Computed values

HSE06 (partly with r²SCAN force constants) + T-matrix and Boltzmann transport predicts that the Zn interstitial in w-aluminum nitride (N_defect = 1E+20 cm-3, zero defect charge) (remark: the same calculation in r2SCAN missed its lab check) has a lattice thermal conductivity at 300 K (perpendicular to c) of 115 W/(m K) and a lattice thermal conductivity at 300 K (along c) of 105 W/(m K).
r²SCAN + T-matrix and Boltzmann transport predicts that an Ag substitutional on C in 4H-silicon carbide (polytype 4H, site C_h, q = +3, N_def = 1E20 cm^-3, carrier scattering excluded, direction-averaged) (remark: this method missed its lab check on dopants that give free carriers) has a lattice thermal conductivity at 300 K (with only the defect's mass change) of 164 W/(m K).
r²SCAN + T-matrix and Boltzmann transport predicts that a W substitutional on B in zincblende boron nitride (q = +1, 2S = 2, no scattering by free electrons or holes) (remark: this method missed its lab check on dopants that give free carriers; the defect's scattering is probably a little low; leaves out scattering by the defect's spin or reorientation) has a lattice thermal conductivity at 300 K (1e17 defects/cm³) of 808 W/(m K), a lattice thermal conductivity at 300 K (1e18 defects/cm³) of 778 W/(m K), a lattice thermal conductivity at 300 K (1e19 defects/cm³) of 627 W/(m K), a lattice thermal conductivity at 300 K (1e20 defects/cm³) of 279 W/(m K) and a lattice thermal conductivity at 300 K (1e21 defects/cm³) of 59.5 W/(m K).
HSE06 (partly with r²SCAN force constants) + T-matrix and Boltzmann transport gives a C substitutional on O in bixbyite indium oxide (charge state -1, 1 unpaired electron, free-carrier scattering neglected) (remark: the same calculation in r2SCAN missed its lab check on dopants that give free carriers; the defect's scattering is probably a little low; leaves out scattering by the defect's spin or reorientation; the change in the bonds probably reaches beyond the atoms calculated) a lattice thermal conductivity at 300 K (1e17 defects/cm³) of 12.8 W/(m K), a lattice thermal conductivity at 300 K (1e18 defects/cm³) of 12.7 W/(m K), a lattice thermal conductivity at 300 K (1e19 defects/cm³) of 12.6 W/(m K), a lattice thermal conductivity at 300 K (1e20 defects/cm³) of 11.5 W/(m K) and a lattice thermal conductivity at 300 K (1e21 defects/cm³) of 7.88 W/(m K).